Computed values

compound & symmetry & system & theory & remark & result & experiment \\
\hline
HfZr$_3$N & Pm$\bar{3}$m & - & r²SCAN & - & lattice parameter along the a axis 4.548 Å & - \\
Ca$_2$Ru$_3$CoB$_4$ & P$\bar{4}$m2 & ruthenium-site palladium (site 3 of 3), sublattice concentration 1/12 & OFR2 & doubtful: it includes the strain energy of another functional's geometry & substitution energy E$_{sub}$ -0.37 eV & - \\
HfTi3Ta4Si4 & Amm2 & - & r²SCAN & - & calculated VBM–CBM gap 0.00 eV & - \\
Mn & P6$_3$/mmc & - & HSE06 & - & electronic DOS in a window of about ±0.2 eV centered on the Fermi energy 0.671 states/eV per atom & - \\
CdS & P1 & neutral S vacancy (site 2 of 6), 36-atom cell & HISS & - & calculated largest energy gap near the Fermi level 2.579 eV; calculated occupied-unoccupied gap 2.579 eV & undoped CdS (hexagonal, P63mc): band gap 2.42 eV \\
Hf$_5$Si$_4$ & P4$_1$2$_1$2 & silicon-site antimony (site 1 of 2), sublattice concentration 1/16 & PBEsol & - & substitution energy E$_{sub}$ 1.20 eV & - \\
SnGe5 & P21/m & - & PET-OMAD-S (machine-learned potential) & - & average volume per atom 24.7 Å³/atom & - \\
ordered W$_{0.5}$Mo$_{0.5}$S$_{0.5}$Se$_{1.5}$ & Pmc2$_1$ & two-dimensional crystal, 1-layer slab & rVV10 & - & ΔH$_f$ -0.54 eV atom⁻¹ & - \\
BaLaGe$_2$ & Cmcm & - & HSE06 & - & ΔH$_f$ -0.79 eV atom⁻¹ & - \\
SrNi$_2$Si$_2$ & I4/mmm & - & PBEsol+DMFT & - & long-time d-shell moment in the paramagnet (maximum over sites) 0.056 μB; maximum short-time (τ = 0) d-shell moment 0.972 μB; quasi-particle mass in units of the bare band mass 1.156 & - \\
BaMg$_2$AuSi & I4mm & - & r²SCAN & - & average volume per atom 24.5 Å³/atom & - \\
D019 Fe3Ge & P63/mmc & (10-11) surface, 6.0 Å film & PBEsol & - & mean distance to the closest neighbouring atom 2.397 Å; separation of the film's two opposite outermost atomic planes 5.102 Å; min. internuclear distance 2.366 Å & - \\
BaCoSi$_2$ & Pmmn & (100) surface plane, thickness t = 3.9 Å & PBEsol & - & electron work function 2.60 eV & - \\
LaAu2ZnAl & F222 & - & MACE-MPA-0 (machine-learned potential) & - & Hill shear modulus 15.60 GPa; VRH Young's modulus 43.93 GPa; elastic stiffness coefficient c$_{11}$ 92.87 GPa; elastic stiffness coefficient c$_{12}$ 63.14 GPa; elastic stiffness coefficient c$_{13}$ 79.44 GPa; elastic stiffness coefficient c$_{33}$ 104.0 GPa & - \\
ZrTi3N4 & I4/mmm & - & HSE06 & - & electronic DOS in a window of about ±0.2 eV centered on the Fermi energy 0.332 states/eV per atom & - \\
Ga7AlP3As5 & Cm & N substituting for P (site 3 of 3), 1 in 6 & SevenNet-0 (machine-learned potential) & - & substitution energy E$_{sub}$ 1.38 eV & - \\
GaAl3PAs3 & Pmm2 & Zn substituting for Ga, 1 in 4 & PBEsol & doubtful & substitution energy E$_{sub}$ 0.88 eV & - \\
Ti$_2$Pt$_3$Zn$_2$ & R$\bar{3}$m & (0001) surface plane, thickness t = 13.2 Å & r²SCAN & - & electron work function 4.50 eV & - \\
CaTiF6 & C2/m & (100) surface, 12.3 Å film & LAK & - & VBM depth below vacuum 9.75 eV & - \\
K$_2$NaZnF$_6$ & I4/m & - & HSE06 & - & electronic DOS in a window of about ±0.4 eV centered on the Fermi energy 0.474 states/eV per atom & - \\
WReS$_2$Te$_2$ & Cm & - & rVV10 & - & electronic DOS in a window of about ±0.4 eV centered on the Fermi energy 0.240 states/eV per atom & - \\
AlSnS$_2$ & R$\bar{3}$m & (11$\bar{2}$0) surface plane, thickness t = 8.6 Å & HSE06 & doubtful: it includes the strain energy of another functional's geometry & surface formation energy 0.45 J/m^2 & - \\
Zr$_2$Ni$_2$Ag & P4/mbm & - & PBEsol & - & ΔH$_f$ -0.40 eV atom⁻¹ & - \\
GaAl$_2$PSb$_2$ & Cm & (010) surface plane, thickness t = 6.3 Å & HSE06 & - & VBM depth below vacuum 5.45 eV & - \\